{"formula": "orthorhombic Si6Sn2CGe3", "sg": "Fmm2, no. 42", "xc": "MACE-MPA-0 (machine-learned potential)", "bulk modulus [GPa]": 49}
{"formula": "orthorhombic Y2Mn3NiGe4", "sg": "C222, no. 21", "xc": "DFT (PBEsol)", "bulk modulus [GPa]": 125}